Compound  Case  Method  Remark  Result
Br-doped InGaZnO4 (R3m, 2.78% of O sites substituted, 1.4×10²¹ cm⁻³)  Ga/Zn layer-ordered crystal, charge-neutral dopants repeated periodically, Ga_1Zn_3-coordinated Cs site, cell at the pristine-host r2SCAN lattice, spin-orbit omitted  r2SCAN  not checked against measurements  Fermi energy above the conduction band edge for jellium doping of the pure host to the same electron density 1.344 eV
O-site-doped InGaZnO4 (R3m, Br/(Br + O) = 1.56 at.%, N_Br = 7.7×10²⁰ cm⁻³)  Ga/Zn layer-ordered crystal, charge-neutral dopants repeated periodically, Ga_1Zn_3-coordinated site, cell at the pristine-host r2SCAN lattice, spin-orbit omitted  TASK on r²SCAN geometries  not checked against measurements  height of the Fermi level above the conduction band bottom for rigid-band doping of the pure crystal to the same free-electron density 0.918 eV; Fermi-level DOS of the undoped crystal in the rigid-band approximation (RBA) at the same electron density n 1.5e+21 per eV per cm³
Si-doped MgZnO2 (Pmc2₁), 6.25% Si_Zn, 1.3×10²¹ cm⁻³  chemically ordered alloy, periodic neutral impurities, r2SCAN lattice of the undoped host, spin-orbit coupling neglected  TASK on r²SCAN geometries  not checked against measurements  height of the Fermi level above the conduction band bottom for rigid-band doping of the pure crystal to the same free-electron density 1.484 eV; Fermi-level DOS of the undoped crystal in the rigid-band approximation (RBA) at the same electron density n 3.4e+21 per eV per cm³
GaSb (space group F-43m) doped with Se to 1.1×10²¹ cm⁻³ (6.25% substitution of Sb)  periodic dopant array, charge state q = 0, cell fixed to the undoped r2SCAN+rVV10 lattice, no SOC  LAK on r²SCAN geometries  not checked against measurements  height of the Fermi level above the conduction band bottom for rigid-band doping of the pure crystal to the same free-electron density 0.571 eV; Fermi-level DOS of the undoped crystal in the rigid-band approximation (RBA) at the same electron density n 6.7e+21 per eV per cm³
Mo-doped Zn2SnO4 (P4122), 12.5% Mo_Zn, 3.1×10²¹ cm⁻³  r2SCAN cell dimensions of the dopant-free crystal, periodic neutral dopants on 6-coordinate sites with O ligands, spin-orbit effects excluded  TASK on r²SCAN geometries  not checked against measurements  height of the Fermi level above the conduction band bottom for rigid-band doping of the pure crystal to the same free-electron density 1.801 eV; Fermi-level DOS of the undoped crystal in the rigid-band approximation (RBA) at the same electron density n 3.8e+21 per eV per cm³
γ-InSe (R3m) doped with Cl on 3.12% of the Se sites (5.3×10²⁰ cm⁻³)  bulk layered crystal, ordered array of neutral dopants, site bonded to 3 In in the upper half of its layer (along z), undoped r2SCAN+rVV10 lattice, no SOC  HSE06 on r²SCAN+rVV10 geometries  not checked against measurements; the sampled k-points may miss some valleys  Fermi energy above the conduction band edge for jellium doping of the pure host to the same electron density 0.820 eV
wurtzite CdS (P63mc) with In on 1.39% of the Cd sites (2.8×10²⁰ cm⁻³)  periodic array of neutral dopants, at the undoped r2SCAN+rVV10 lattice, no spin-orbit coupling  TASK on r²SCAN geometries  not checked against measurements  Fermi energy above the conduction band edge for jellium doping of the pure host to the same electron density 0.574 eV
Ga-doped Zn2SnO4 (P4122), 6.25% Ga_Zn, 1.5×10²¹ cm⁻³  ordered neutral dopants, site CN = 6 (O neighbors), undoped-host lattice (r2SCAN), site sym. 2, w/o SOC  r2SCAN  not checked against measurements; another form is close in energy, and other methods may prefer it  Fermi level position with respect to the conduction band edge (EF − Ec) 1.387 eV
wurtzite CdS (P63mc) with Cl on 2.78% of the S sites (5.5×10²⁰ cm⁻³)  periodic array of neutral dopants, at the undoped r2SCAN+rVV10 lattice, no spin-orbit coupling  r2SCAN  not checked against measurements  Fermi level position with respect to the conduction band edge (EF − Ec) 0.932 eV
V-doped ZnO (P63mc, 2.78% of Zn sites substituted, 1.2×10²¹ cm⁻³)  periodic neutral impurities, r2SCAN lattice of the undoped host, spin-orbit coupling neglected  r2SCAN  not checked against measurements  height of the Fermi level above the conduction band bottom for rigid-band doping of the pure crystal to the same free-electron density 1.216 eV; Fermi-level DOS of the undoped crystal in the rigid-band approximation (RBA) at the same electron density n 2e+21 per eV per cm³
hexagonal wurtzite-phase CdSe, space group P6₃mc (No. 186), with Ga on 6.25% of the Cd sites (1.1×10^21 cm^-3)  periodic dopant array, charge state q = 0, cell fixed to the undoped r2SCAN+rVV10 lattice, no SOC  HSE06 on r²SCAN geometries  not checked against measurements; the Fermi level is uncertain  Fermi level position with respect to the conduction band edge (EF − Ec) 1.454 eV
Si-doped γ-InSe (space group R3m), 6.25% Si on the In sublattice, 1.1×10²¹ cm⁻³  bulk vdW solid, neutral dopant array, site coordinated by 3 Se plus 1 In in the upper half of the layer (z), undoped-host lattice parameters from r2SCAN+rVV10, site point group 3m, SOC off  r²SCAN on r²SCAN+rVV10 geometries  not checked against measurements; another form is close in energy, and other methods may prefer it; the sampled k-points may miss some valleys  Fermi energy above the conduction band edge for jellium doping of the pure host to the same electron density 0.853 eV
tellurium-doped GaAlAs2 (P-4m2) containing 3.4×10²⁰ cm⁻³ of substitutional Te_As (1.56% of that sublattice)  chemically ordered alloy, periodic neutral impurities, r2SCAN lattice of the undoped host, spin-orbit coupling neglected  LAK on r²SCAN geometries  not checked against measurements; the sampled k-points may miss some valleys  Fermi energy above the conduction band edge for jellium doping of the pure host to the same electron density 0.313 eV
hexagonal wurtzite-phase CdSe, space group P6₃mc (No. 186), with I on 6.25% of the Se sites (1.1×10^21 cm^-3)  periodic dopant array, charge state q = 0, cell fixed to the undoped r2SCAN+rVV10 lattice, no SOC  LAK on r²SCAN geometries  not checked against measurements  Fermi level position with respect to the conduction band edge (EF − Ec) 1.390 eV
γ-InSe (R3m) doped with Si on 2% of the In sites (3.4×10²⁰ cm⁻³)  bulk layered host, neutral dopants in periodic supercell geometry at the site neighboring 3 Se and 1 In (bottom half of the layer in z), lattice held at undoped r2SCAN+rVV10 values, site sym. 3m, w/o SOC  r²SCAN on r²SCAN+rVV10 geometries  not checked against measurements; another form is close in energy, and other methods may prefer it  height of the Fermi level above the conduction band bottom for rigid-band doping of the pure crystal to the same free-electron density 0.726 eV; Fermi-level DOS of the undoped crystal in the rigid-band approximation (RBA) at the same electron density n 3.5e+21 per eV per cm³
α-Ga2O3:Hf (R-3c) with 1.56% of Ga replaced by Hf (6.5 × 10^20 cm^-3)  periodic neutral impurities, r2SCAN lattice of the undoped host, spin-orbit coupling neglected  TASK on r²SCAN geometries  not checked against measurements  Fermi level position with respect to the conduction band edge (EF − Ec) 0.812 eV
GaP (F-43m) with Se on 6.25% of the P sites (1.5×10²¹ cm⁻³)  periodic array of neutral dopants, at the undoped r2SCAN lattice, no spin-orbit coupling  LAK on r²SCAN geometries  not checked against measurements; the sampled k-points may miss some valleys  Fermi energy above the conduction band edge for jellium doping of the pure host to the same electron density 0.306 eV
BP (F-43m) with Ge on 1.56% of the B sites (6.7×10²⁰ cm⁻³)  periodic array of neutral dopants, at the undoped r2SCAN lattice, no spin-orbit coupling  HSE06 on r²SCAN geometries  not checked against measurements  Fermi level position with respect to the conduction band edge (EF − Ec) 0.180 eV
zinc-blende SiC (3C, F-43m) with 3.12% Se substitution on the Si sublattice (1.5×10²¹ dopants/cm³)  ordered doping, neutral -43m-symmetry centers, lattice parameters constrained to undoped r2SCAN values, excluding spin-orbit coupling  TASK on r²SCAN geometries  not checked against measurements; another form is close in energy, and other methods may prefer it  Fermi energy above the conduction band edge for jellium doping of the pure host to the same electron density 1.041 eV
anatase TiO2 (I41/amd) with Ta on 3.12% of the Ti sites (9.1×10²⁰ cm⁻³)  periodic array of neutral dopants, at the undoped r2SCAN lattice, no spin-orbit coupling  LAK on r²SCAN geometries  not checked against measurements  height of the Fermi level above the conduction band bottom for rigid-band doping of the pure crystal to the same free-electron density 0.308 eV; Fermi-level DOS of the undoped crystal in the rigid-band approximation (RBA) at the same electron density n 5.4e+21 per eV per cm³
AlP (F-43m) with S replacing 1.56% of the P atoms (3.8×10²⁰ cm⁻³)  periodic neutral impurities, r2SCAN lattice of the undoped host, spin-orbit coupling neglected  TASK on r²SCAN geometries  not checked against measurements  Fermi energy above the conduction band edge for jellium doping of the pure host to the same electron density 0.247 eV
BAs (F-43m) with S replacing 1.56% of the As atoms (5.7×10²⁰ cm⁻³)  periodic neutral impurities, r2SCAN lattice of the undoped host, spin-orbit coupling neglected  LAK on r²SCAN geometries  not checked against measurements  Fermi level position with respect to the conduction band edge (EF − Ec) 0.171 eV
Mo-doped MgZnO2 (Pmc2₁), 6.25% Mo_Mg, 1.3×10²¹ cm⁻³  ordered alloy, periodic array of neutral dopants, at the undoped r2SCAN lattice, site symmetry 1, no spin-orbit coupling  HSE06 on r²SCAN geometries  not checked against measurements; another form is close in energy, and other methods may prefer it  height of the Fermi level above the conduction band bottom for rigid-band doping of the pure crystal to the same free-electron density 1.103 eV; Fermi-level DOS of the undoped crystal in the rigid-band approximation (RBA) at the same electron density n 2.2e+21 per eV per cm³
Si3Ge (P-4m2) with Sb on 1.56% of the Ge sites (1.9×10²⁰ cm⁻³)  ordered alloy, periodic array of neutral dopants, at the undoped r2SCAN lattice, no spin-orbit coupling  LAK on r²SCAN geometries  not checked against measurements; the sampled k-points may miss some valleys  Fermi energy above the conduction band edge for jellium doping of the pure host to the same electron density 0.200 eV